Within rev-vdW-DF2, NbRe3S4Se4 in P-6m2 is found to have a formation energy of -0.44 eV/atom. Within r2SCAN+rVV10, Cd4HgSeTe4 in I4mm is found to have a formation energy of -0.36 eV/atom. Dy3Zn3Si2Ge in P-62m was studied in MACE-MPA-0 (machine-learned potential), where its formation energy equals -0.57 eV/atom. Within DFT-PBEsol, Co2Ta in Cmmm is found to have a formation energy of -0.27 eV/atom. Within DFT (r2SCAN), Cu2O6PbSr3 in P-1 (P-1 order with 39% unlike pairs) is found to have a formation energy of -1.97 eV/atom. Bi2GeIn4Te in I-42m was studied in DFT (LDA), where its formation energy equals -0.03 eV/atom. Sc3Au2Zn4 in C2/m was studied in r2SCAN-L (remark: doubtful: it includes the strain energy of another functional's geometry), where its formation energy equals -0.52 eV/atom. Within DFT-PBEsol, CrMnNi6 in P4/mmm is found to have a formation energy of -0.05 eV/atom. Ge4Ni4Ti3 in Immm was studied in DFT (r2SCAN), where its formation energy equals -0.61 eV/atom. HfNbSe6Sr2 in P4/mmm was studied in DFT-PBEsol, where its formation energy equals -1.23 eV/atom. CrMg4STe4 in I-4 was studied in DFT (r2SCAN), where its formation energy equals -0.95 eV/atom. Se5Ta2 in Pmmn was studied in HSE06+D3(BJ), where its formation energy equals -0.40 eV/atom. Al4As6BSb in P3m1 was studied in r2SCAN+D3(BJ) (remark: doubtful: it includes the strain energy of another functional's geometry), where its formation energy equals -0.19 eV/atom. ZrNb4 in C2/m was studied in PET-OMAD-S (machine-learned potential), where its formation energy equals 0.05 eV/atom. Within hybrid DFT (HSE06), AuBa4CuSb2 in P4/mmm is found to have a formation energy of -0.87 eV/atom. Within MACE-MPA-0 (machine-learned potential), barium titanium sulfide in P4mm is found to have a formation energy of -1.62 eV/atom. Al4AsIn3Sb6 in R3m was studied in WC (remark: doubtful: it includes the strain energy of another functional's geometry), where its formation energy equals -0.12 eV/atom. Within SevenNet-0 (machine-learned potential), GaP2Zr6 in P-62m is found to have a formation energy of -0.83 eV/atom. AgCuGa2Te3Se in P1 (P1 order with 50% unlike pairs) was studied in DFT-PBEsol, where its formation energy equals -0.23 eV/atom. Au3BaNi2 in P6/mmm was studied in RPA@PBEsol (remark: doubtful: it includes the strain energy of another functional's geometry), where its formation energy equals -0.25 eV/atom. NiRh4Si2 in R-3m was studied in DFT-PBEsol, where its formation energy equals -0.61 eV/atom. Pd4Co5Ni in P-6m2 was studied in DFT-PBEsol, where its formation energy equals 0.08 eV/atom. Within MACE-MPA-0+D3(BJ) (machine-learned potential), Ga2MgS2Se2 in C2 is found to have a formation energy of -0.89 eV/atom. Within rev-vdW-DF2, Cu2Te3V in P2_1/m is found to have a formation energy of -0.16 eV/atom. CoPdSn in P4/nmm was studied in DFT (LDA) (remark: doubtful: it includes the strain energy of another functional's geometry), where its formation energy equals -0.09 eV/atom. Within DFT-PBEsol, WTiNb2O8 in Cm is found to have a formation energy of -2.60 eV/atom. NbWCo4 in F-43m was studied in MACE-MPA-0 (machine-learned potential), where its formation energy equals -0.06 eV/atom. RhIrAl in Fmmm was studied in SevenNet-0 (machine-learned potential), where its formation energy equals -0.38 eV/atom. Within SevenNet-0 (machine-learned potential), Nb5Ta2 in C2/m is found to have a formation energy of -0.01 eV/atom. Within SevenNet-l3i5 (machine-learned potential), S3Sb4Se2Te in P3m1 (remark: doubtful: it includes the strain energy of another functional's geometry) is found to have a formation energy of -0.21 eV/atom. Within MACE-MPA-0 (machine-learned potential), Al2FeInRh4 in P4/mmm (remark: not the ground state) is found to have a formation energy of -0.63 eV/atom. Within revTPSS, Ge2O8SnZr in P-42m (remark: doubtful: it includes the strain energy of another functional's geometry) is found to have a formation energy of -1.90 eV/atom.